crystal & space group & case & method & remark & σp (direct multiphonon, 300 K, q = -2) [cm²] \\
\hline
monoclinic HfO2 & P21/c & Ba on Hf's site, net spin 1 μB at charge -1 and 0 μB at charge -2 & HISS + one-dimensional multiphonon theory with HSE06 coupling & one charge is never the lowest (negative U); the host also self-traps holes; from an extrapolated curve; other routes probably dominate; near or past the s-wave limit, so it only shows fast capture; depends on where the coupling is taken; such values missed their lab check badly, and real capture can be far faster & 1.4e-15 \\